trigonal I8Mn2NaTl in P-3, trigonal / r2SCAN+U+rVV10 / average volume of sodium atoms by Bader partitioning: 9.7 Å^3 / average volume of thallium atoms by Bader partitioning: 38.7 Å^3 / average volume of manganese atoms by Bader partitioning: 15.5 Å^3 / average volume of iodine atoms by Bader partitioning: 48.8 Å^3